Computed values

With DD-PBE0, we obtain for O_i defect in amorphous In-Ga-Zn oxide, cation ratio In:Ga:Zn = 1:4:1 (at a site where it sits at charge 0 as a peroxide ion, one O bonded to Ga at 1.92 and 1.95 Å, the other O to Ga at 2.03 Å and Zn at 2.06 Å, EF at the CBM, referenced to ½O₂) (remark: a learned potential made the glass; not checked against measurements, and a related check on crystals missed; a single hole may be bound too weakly; one site in one model; includes a lasting rearrangement of the glass) an energy of formation for charge state -1 of -0.54 eV.